Calculated properties

Calculations on a neutral H interstitial defect in zinc tin nitride (ZnSnN2) (space group R3m, rhombohedral) (28-site supercell, all Δμ = 0 relative to the elemental phases) with DFT (r2SCAN) yield a formation energy E_f of -0.12 eV.

Calculations on a neutral Hg-on-Cd antisite (next to 4 S) in Cd2HgS2Se (space group P3m1, trigonal) (24-site supercell, all Δμ = 0 relative to the elemental phases) with PET-MAD-S 1.6 (machine-learned potential) yield a formation energy E_f of 1.20 eV.

With PET-OMat-S (machine-learned potential), we obtain for a neutral As-site vacancy in ordered GaAs0.25Sb0.75 (space group Amm2, orthorhombic) (32-site supercell, all Δμ = 0 relative to the elemental phases) a formation energy E_f of 2.68 eV.

Calculations on a neutral Ge-site vacancy (site 1 of 3) in ordered Si0.25Ge0.75SSe (space group P1, triclinic) (36-site supercell, all Δμ = 0 relative to the elemental phases) with DFT (LDA) yield a formation energy E_f of 2.59 eV.

Calculations on a neutral Se-site vacancy (next to 3 Ta) in MoTaS2Se2 (space group P3m1, trigonal) (24-site supercell, all Δμ = 0 relative to the elemental phases) with WC (remark: doubtful: it includes the strain energy of another functional's geometry) yield a formation energy E_f of 2.36 eV.

Calculations on a neutral Ti-on-vanadium antisite (site 1 of 2) in ordered Hf0.5Ti0.5VO4 (space group Cmm2, orthorhombic) (24-site supercell, all Δμ = 0 relative to the elemental phases) with DFT-PBEsol yield a formation energy E_f of -1.96 eV.

With DFT-PBEsol, we obtain for a neutral Cu vacancy (8-fold site) in BaCu3Ga4 (space group P4/mmm) (32-atom cell, from the pure elements) (remark: doubtful: it includes the strain energy of another functional's geometry) a formation energy E_f of 0.86 eV.

With DFT (r2SCAN), we obtain for a neutral In-site vacancy (site 2 of 4) in In4GaAlP6 (space group P1, triclinic) (36-site supercell, all Δμ = 0 relative to the elemental phases) (remark: doubtful: it includes the strain energy of another functional's geometry) a formation energy E_f of 4.59 eV.

With DFT (r2SCAN), we obtain for a neutral S vacancy (next to 3 Cd and 1 Zn) in Cd2HgZn2S5 (space group R3m) (30-atom cell, from the pure elements) a formation energy E_f of 2.84 eV.

Calculations on a neutral Cl-site vacancy in rock salt silver(I) chloride (32-atom supercell, Ag-rich conditions) with RPBE yield a formation energy E_f of 0.81 eV.

With MACE-MPA-0 (machine-learned potential), we obtain for a neutral N-site vacancy (site 8 of 8) in Hf2ZrSi3N8 (space group P1, triclinic) (28-site supercell, all Δμ = 0 relative to the elemental phases) a formation energy E_f of 2.27 eV.

With PET-OMat-S (machine-learned potential), we obtain for a neutral Al-site vacancy in ordered In0.5Al0.5N (space group R3m, rhombohedral) (28-site supercell, all Δμ = 0 relative to the elemental phases) a formation energy E_f of 8.32 eV.

Calculations on a neutral Nb-site vacancy in Ta2NbC3 (space group P-3m1, trigonal) (24-site supercell, all Δμ = 0 relative to the elemental phases) with DFT (r2SCAN) yield a formation energy E_f of 4.17 eV.

With DFT-PBE, we obtain for a neutral Zr-on-W antisite in ZrWC (space group P3m1, trigonal) (27-site supercell, all Δμ = 0 relative to the elemental phases) a formation energy E_f of -0.61 eV.

With PET-MAD-S 1.6 (machine-learned potential), we obtain for a neutral Ru-site vacancy (next to 4 Nb and 8 Ru) in ordered Ta0.5Nb0.5Ru3 (space group P4/mmm, tetragonal) (32-site supercell, all Δμ = 0 relative to the elemental phases) a formation energy E_f of 1.95 eV.

With DFT-PBEsol, we obtain for a neutral Os vacancy in orthorhombic OsB2 (space group Pmmn) (24-atom cell, Os-rich) a formation energy E_f of 3.33 eV.

Calculations on a neutral Si-on-Ge antisite in SiGe (space group Pmma) (32-atom cell, Ge-rich) with rSCAN (remark: doubtful: it includes the strain energy of another functional's geometry) yield a formation energy E_f of -0.03 eV.

Calculations on a neutral P-on-Sb antisite in ordered InSb0.5As0.25P0.25 (space group P-42m, tetragonal) (32-site supercell, all Δμ = 0 relative to the elemental phases) with DFT-PBE yield a formation energy E_f of -0.20 eV.

With DFT-PBE, we obtain for a neutral Si vacancy in GeSiO4 (space group C2221) (24-atom cell, from the pure elements) a formation energy E_f of 14.00 eV.

Calculations on a neutral Y-on-Sc antisite (site 1 of 2) in Sc2YAlO6 (space group Cm, monoclinic) (30-site supercell, all Δμ = 0 relative to the elemental phases) with DFT-PBEsol yield a formation energy E_f of 0.48 eV.

Calculations on a neutral S vacancy in ReSTe (space group I-4m2) (24-atom cell, from the pure elements) with PET-OMat-S (machine-learned potential) yield a formation energy E_f of 3.20 eV.

With DFT (r2SCAN), we obtain for a neutral Y-on-Ta antisite (site 1 of 2) in LaYTa2O8 (space group C2, monoclinic) (24-site supercell, all Δμ = 0 relative to the elemental phases) (remark: doubtful) a formation energy E_f of 4.37 eV.

With DFT-PBE, we obtain for a neutral Cl interstitial in TlCl (space group Fm-3m) (32-atom cell, Cl-rich) a formation energy E_f of 0.82 eV.

With MACE-MPA-0 (machine-learned potential), we obtain for a neutral N vacancy (next to 3 Si) in Ge3Si3N8 (space group P-6) (28-atom cell, from the pure elements) a formation energy E_f of 4.49 eV.

With optB88-vdW, we obtain for a neutral F interstitial defect in diamond cubic elemental silicon (space group Fd-3m, cubic) (32-site supercell, all Δμ = 0 relative to the elemental phases) (remark: doubtful: it includes the strain energy of another functional's geometry) a formation energy E_f of -1.19 eV.

Calculations on a neutral In-on-Al antisite (site 1 of 2) in ordered In0.4Ga0.2Al0.4P (space group Cm, monoclinic) (30-site supercell, all Δμ = 0 relative to the elemental phases) with vdW-DF-cx (remark: doubtful: it includes the strain energy of another functional's geometry) yield a formation energy E_f of 0.87 eV.

With DFT-PBE, we obtain for a neutral Pb self-interstitial in Au4PbBi (space group F-43m, cubic) (24-site supercell, all Δμ = 0 relative to the elemental phases) a formation energy E_f of 2.28 eV.

With DFT (LDA), we obtain for a neutral Au-on-Ag antisite in AuAg (space group R-3m) (32-atom cell, Au-rich) (remark: doubtful: it includes the strain energy of another functional's geometry) a formation energy E_f of 0.02 eV.

Calculations on a neutral H interstitial defect in vacancy-ordered double perovskite cesium hexachlorostannate(IV) (space group Fm-3m, cubic) (36-site supercell, all Δμ = 0 relative to the elemental phases) with r2SCAN+D3(BJ) (remark: doubtful: it includes the strain energy of another functional's geometry) yield a formation energy E_f of 1.37 eV.

With DFT-PBE, we obtain for a neutral In-on-As antisite in Ni6InAs (space group P4/mmm) (32-atom cell, from the pure elements) a formation energy E_f of 0.87 eV.

With r2SCAN+rVV10, we obtain for a neutral Al-on-Ga antisite in ordered CuAl0.5Ga0.5S2 (space group I-4, tetragonal) (32-site supercell, all Δμ = 0 relative to the elemental phases) (remark: doubtful: it includes the strain energy of another functional's geometry) a formation energy E_f of -1.03 eV.

With DFT-PBE, we obtain for a neutral Al-on-In antisite in Sc3InAl2N6 (space group P4mm, tetragonal) (48-site supercell, all Δμ = 0 relative to the elemental phases) a formation energy E_f of -3.15 eV.